Calculated properties

Q: What does r2SCAN give for Co3NiSi2 (Pm)?
A: The mean interatomic distance between silicon and its 10 nearest neighbouring atoms is 2.394 Å.

Q: What does LDA give for W2MoSi5Ge (C2)?
A: The mean interatomic distance between silicon and its 10 nearest neighbouring atoms is 2.610 Å and the mean interatomic distance between germanium and its 10 nearest neighbouring atoms is 2.622 Å.